Simulation summary

CdCo3Ge2 (P6/mmm) was studied in PBEsol, where its calculated Eg equals 0.00 eV.

YNi4Cu (F-43m) was studied in HSE06, where its calculated Eg equals 0.00 eV.

Ag2ZnSnTe4 (I-4) was studied in evGW0@r2SCAN, where its calculated Eg equals 0.82 eV.

MgGeBi2 (I-42d) was studied in PBEsol (remark: without LO-TO splitting), where its highest-frequency Γ mode without LO–TO splitting equals 228 cm^-1.

Within PBEsol on HSE06 bands + spin-orbit coupling, GaBP2 (R3m) (+1.5% biaxial strain in the (10-10) plane) is found to have an orientation-averaged electron mobility at 300 K of 616.9 cm²/(V s), an electron mobility at 300 K averaged over directions in the strained plane of 693.1 cm²/(V s), an electron mobility μe normal to the strain plane at 300 K of 464.3 cm²/(V s), a μh (300 K, directional average) of 639.7 cm²/(V s) and a hole mobility at 300 K averaged over directions in the strained plane of 360.7 cm²/(V s).

Within HSE12s, RbK3Cu4O4 (Imm2) (remark: doubtful) is found to have an electron band mass of 1.14 m₀.

Mg3ZnO4 (Pmmm) (uniaxial strain ε = -1% along [010]) was studied in rigid-ion Morse (force field), where its average volume per atom equals 9.4 Å³/atom.

Within HSE06, V2WSi6 (C222) is found to have a density of states within about 0.2 eV of the Fermi energy of 0.259 states/eV per atom.

GaAsSiO (P4/nmm) (on the lattice of CrAsSiO) was studied in r2SCAN, where its average nearest-neighbour interatomic distance equals 2.264 Å and its Ga-site bond length averaged over the 4 nearest neighbours equals 2.100 Å.

SnBiTe3 (R-3) was studied in LDA, where its frequency of the lowest Γ-point optical mode (negative values denote imaginary frequencies) equals 31.08 cm^-1.

Within r2SCAN, NaGeO6I (P312) (remark: without LO-TO splitting) is found to have a highest-frequency Γ mode without LO–TO splitting of 720 cm^-1.

YPSe4 (P-1) (under 0.5 GPa pressure) was studied in r2SCAN+D3(BJ), where its frequency of the lowest Γ-point optical mode (negative values denote imaginary frequencies) equals 56.53 cm^-1.